Calculated properties

Formula; Symmetry; Method; Result
Ca3CoN3; P6_3/m; r²SCAN; "bandgap pressure coefficient α_P -13.8 meV/GPa; calculated bandgap volume deformation potential α_V 1.16 eV; calculated a_V (lowest direct gap) 1.16 eV; d(log moment)/d(log volume) 0.20; modulus of hydrostatic compression 84.1 GPa"
Ta4Nb3W2; C2/m; r²SCAN; "unscreened plasma frequency 6.97 eV; Fermi velocity v_F (rms) 5.63 ×10⁵ m/s; electrical resistivity times electron MFP 6.06 ×10⁻¹⁶ Ω m²; minimum plasma frequency 6.35 eV; ω_p,max 7.91 eV; ρλ along the most favorable axis 4.57 ×10⁻¹⁶ Ω m²"